DFT results

Formula	Space group	System	Theory	Remark	Result
W	Im-3m, #229	S_W center	r²SCAN	not checked against measurements	formation energy relative to that of S's most stable site 0.00 eV
(001) surface of antipolar orthorhombic (Pbca) ZrO2	-	long axis a, with water at a chemical potential of -1.0 eV from a free molecule's energy at 0 K, lowest termination found	r2SCAN+rVV10	this method missed its lab check	surface energy 1.14 J/m²
amorphous SiO2 with 4.1 OH per nm²	-	C atom (in C4H12NSi; bonded to 2 H, N and C; one of 2 alike) of the adsorbed product of the step O-H* + SiH2(NEt2)2 → O-SiH2(NEt2)* + HNEt2, coverage 0.69 per nm²	HSE06 ΔSCF on r2SCAN+rVV10 geometries	its lab check passed, but had no case like this; one small patch, and a learned potential made the glass; the surface is metastable, as it has a lower form; the product may have lower forms	core-level C 1s binding energy (from the vacuum level of the adsorbate-free surface, calibrated to one measured line) 291.18 eV
the gas-phase dissociation BMe2(OiPr) → BMe(OiPr) + CH3	-	-	PBE0-D3(BJ)//ωB97X-D3(BJ)	not checked against measurements	bond dissociation energy at 0 K 4.22 eV